{"formula": "tetragonal CuAl2(110)/tetragonal SnF4(001) interface", "xc": "r2SCAN+rVV10", "remark": "this method failed a lab check: work of separation", "work of separation [J/m²]": 2.05}
{"formula": "Sn(100) on a rock salt-type TiN(001) substrate", "xc": "r2SCAN+rVV10", "work of separation [J/m²]": 1.03, "work of adhesion (at most twice the metal's surface energy) [J/m²]": 1.03, "contact angle [degrees]": 43, "spacing [Å]": 2.87}